{"compound": "GaPd6Zr", "space_group": "Amm2", "system": "biaxial ε∥ = +0.5%, (001) plane", "method": "PET-OMAD-S (machine-learned potential)", "V/N [Å3/atom]": 15}